First-principles data

## Au4Ag3Cd2 (C2/m)
r²SCAN results
average volume per atom: 17.9 A^3/atom

## ZnMg5 (#155), (10-10) surface, film thickness 4.6 Å
HISS results
calculated band gap: 0.00 eV

## IrMn3Hf4 (#47)
SevenNet-0 (machine-learned potential) results
average volume per atom: 16.0 A^3/atom

## Ge2Ga2Bi2SeS (#6)
rev-vdW-DF2 results
average volume per atom: 27.6 A^3/atom